Computed values

1. monoclinic Ni₃Rh₈ (space group C2/m, monoclinic), (11-1) slab: r²SCAN workfunction 4.66 eV
2. orthorhombic TaV₂P (space group Cmcm, orthorhombic), (131) slab: r²SCAN workfunction 4.03 eV
3. C15 ZrV2 (space group Fd-3m), (311) surface: GGA-PBEsol workfunction 3.82 eV
4. V2WC3 (space group P63/mmc), (10-12) surface: r²SCAN workfunction 4.20 eV
5. YCuSi2 (space group Cmcm), (170) surface: r2SCAN+rVV10 workfunction 4.26 eV
6. NiAs-type PdTe, (21-30) slab: r²SCAN workfunction 4.88 eV
7. rhombohedral LaThSc₂Bi₂Sb₂ (space group R-3m, rhombohedral), (01-18) slab: r²SCAN workfunction 3.66 eV
8. cubic Ir₃In₃Ge₄ (space group Im-3m, cubic), (321) slab: r²SCAN workfunction 4.32 eV
9. orthorhombic ZrNb₂C₃ (space group Immm, orthorhombic), (103) slab: r²SCAN workfunction 3.40 eV
10. cubic Ni₃Zn₃Ge₄ (space group Im-3m, cubic), (411) slab, non-spin-polarized: r²SCAN workfunction 4.50 eV
11. rhombohedral YScZr₂N₄ (space group R-3m, rhombohedral), (01-18) slab: r²SCAN workfunction 1.80 eV
12. hexagonal Sc₃B₄S (space group P-6m2, hexagonal), (0001) slab: r²SCAN workfunction 5.23 eV
13. C40 TiSi₂, (22-43) slab: r²SCAN workfunction 4.15 eV [observed: TiSi2 (Fddd): work function 3.95 eV]
14. hexagonal SrInGaAs₂ (space group P6₃mc, hexagonal), (10-10) slab: r²SCAN workfunction 3.42 eV
15. ScNb4Te4 (space group I4/m), (100) surface: r2SCAN+rVV10 workfunction 4.23 eV
16. FeSi-type CoSi, (210) slab, non-spin-polarized: r²SCAN workfunction 4.89 eV [observed: CoSi (P213): work function 4.87 eV (polycrystal)]